DFT results

- CNSiZr (R3m, no. 160), using the AlZrCN cell parameters: OFR2 density of states within about 0.2 eV of the Fermi level 0.358 states/eV per atom, mean Fermi velocity 4.790 10⁵ m/s
- Hf2PtSe4Te2 (P3m1, no. 156): r²SCAN+rVV10 volume 26.0 Å³/atom
- Ga6LaSi (P4/mmm, no. 123): PET-MAD-S 1.6 (machine-learned potential) lowest optical phonon at the zone centre (negative if imaginary) -37.20 cm⁻¹
- Br4CrLi (I-4, no. 82): PET-OMat-S (machine-learned potential) highest zone-centre vibration of the computed cell 327.3 cm⁻¹
- GeTiV (P4/nmm, no. 129): mBEEF formation energy -0.63 eV/atom
- WAlO4 (C2/m), +2% biaxial strain in the (001) plane: HSE06 lowest optical phonon at the zone centre (negative if imaginary) 151.2 cm⁻¹
- Lu2PdPt (Fm-3m, no. 225): LDA volume 18.8 Å³/atom
- CdHg4La (P4/mmm, no. 123), using the Mg4LaCd cell parameters: PBEsol (remark: without LO-TO splitting) highest zone-center phonon 107 cm-1